First-principles data

- thermal ALD growth of Rh on Rh(111) from alternating pulses of [Rh(Me-amd)(CO)<sub>2</sub>] and Zn(C<sub>2</sub>H<sub>5</sub>)<sub>2</sub>, doses: 10 Pa for 2 s then 100 Pa for 10 s, with 5 s purges, Me-amd: N,N'-dimethylacetamidinate: a mean-field microkinetic model on optB88-vdW//rev-vdW-DF2 (worse than guessing on published processes) (remark: this model missed its lab check; the model has no sink for the precursor's carbon, so any that stays limits growth; unlimited, CVD-like growth from an endless supply of gas, with solid C favoured) net growth per cycle of rhodium at a deposition temperature of 300 °C 2.8 atoms/nm², net growth per cycle of rhodium at a deposition temperature of 400 °C 38 atoms/nm²